Compound; Symmetry; experimental value; Functional; Shear modulus G [GPa]; Elastic modulus (E) [GPa]
ZnInO(PO4); Pnma; -; r²SCAN+rVV10; 47; 127
mercury indium selenide (HgIn2Se4); I-4; -; r²SCAN+rVV10; 16; 41
ordered CoSb2.25As0.75; R-3; -; r²SCAN+rVV10; 71; 174
AgMgZnAlTe4; Pc; -; r²SCAN+rVV10; 17; 45
CdBeS2; Pna2_1; -; r²SCAN+rVV10; 34; 89
ZrWTeO8; P1; -; r2SCAN; 79; 189
copper aluminium ditelluride (CuAlTe2); P2_1/c; -; r²SCAN+rVV10; 31; 77
Y4N2Te3; C2/m; -; r2SCAN; 30; 76
ordered YTe0.5Se0.5; R-3m; -; r²SCAN+rVV10; 33; 86
Li3CuO3; P4_2/mnm; -; r²SCAN+rVV10; 37; 98
Y3NbO7; C222_1; Y3NbO7 (Fm-3m): Young's modulus = 236 GPa; r2SCAN; 83; 209
Ni9CdInSnN3; Amm2; -; r2SCAN; 69; 186
Al3VO6; P-1; -; r²SCAN+U; 136; 344
MgAu3; I4/mmm; -; r2SCAN; 29; 82
Li3CuO2; P4_2/mcm; -; r2SCAN; 52; 130
Re3CoSi4; R3; -; r2SCAN; 128; 329
LiSbS2; Pnma; -; r²SCAN+D4; 16; 43
ScNi; Pm-3m; -; r2SCAN; 50; 130
Ca3CdO4; Pm-3m; -; r2SCAN; 76; 189
Cu6MnTiSb6F42; R-3; -; r2SCAN; 13; 28
LiYbYWO6; P2_1; -; r2SCAN; 62; 160
Rb31Ga(BF4)2Br24Cl6; Cmm2; -; r²SCAN+rVV10; 7; 19
Mg10Sb2Te7; R-3m; -; r²SCAN+rVV10; 24; 61
ScMgPt2; Fm-3m; -; r2SCAN; 28; 78
AgCo2Se4; Fd-3m; -; r²SCAN+rVV10; 23; 64
ordered RaIn1.75Al0.25Te4; Pm; -; r²SCAN+rVV10; 11; 28
Zr2(CN2)N2; P-3m1; -; r2SCAN; 32; 89
Cs2La2Ti3O10; I4/mmm; -; r2SCAN; 47; 114
Al3SbTe6; P-31c; -; r²SCAN+rVV10; 7; 18
Al3SbBr6; P6_3; -; r²SCAN+rVV10; 5; 14
Mg3Pt3Au2B; Pmc2_1; -; r2SCAN; 40; 109
Mn7Ni2Al7; P4/mmm; -; r2SCAN; 81; 190